Task: estimate the r²SCAN result for the Σ75 (7-51)[11-2] symmetric tilt grain boundary in rock-salt TiN (remark: not checked against measurements).
Answer: separation energy per unit area with respect to the crystal's relaxed free surfaces 3.18 J m-2 and energy per unit area to cleave the defect-free crystal along the boundary planes 5.54 J m-2

Task: estimate the LAK on r2SCAN geometries result for an In atom (neighbours O at 2.05, 2.08, 2.11, 2.16 and 2.22 Å; nearest metal Ga at 3.00 Å; 5.55 Å from the defect) at an O vacancy (charge +1; the missing O was bonded to 2 In and 1 Ga; nearest metals In at 2.0 Å, In at 2.2 Å, Ga at 2.8 Å, Zn at 3.8 Å and Zn at 4.0 Å) in low-density non-crystalline InGaZnO4 (mass density 5.53 g/cm³) (remark: not checked against measurements; a learned potential made the glass; the isotropic part lacks core polarization; this form is never the stable one in HSE06).
Answer: isotropic hyperfine parameter a for In-115 17.9 MHz, A_min(¹¹⁵In) (hyperfine principal value of smallest magnitude) 16.4 MHz, principal hyperfine parameter Aii of ¹¹⁵In (second largest in magnitude) 16.7 MHz and A_max(¹¹⁵In) (hyperfine principal value of largest magnitude) 20.6 MHz

Task: estimate the PBEsol ΔSCF on r2SCAN+rVV10 geometries result for a surface Si atom (bonded to 3 O, and to F of the adsorbate; 1.5 Å below the adsorbate-free surface's top heavy atom) beside reacted BF3 (split into BF2 (on O) and F (on Si)) on dehydrated a-SiO2 (strained, exposed Si sites, 1.4 free OH nm⁻²) (adsorbate coverage of 0.69 per nm²) (remark: its lab check passed, but had no case like this; one small patch, and a learned potential made the glass; the surface is metastable, as it has a lower form; other products may be lower).
Answer: Si 2p3/2 binding energy (referenced to the vacuum level of the adsorbate-free surface, calibrated to one measured line) 109.06 eV and silicon 2p3/2 core-electron binding energy shift (ΔCEBE) from the same level in the substrate 0.49 eV

Q: What does r2SCAN-D4//PBE0-D3(BJ) give for the gas-phase reaction MoOF4 → MoF4 + O (remark: not checked against measurements)?
A: The enthalpy change for the reaction at 298 K is 617.7 kJ mol⁻¹.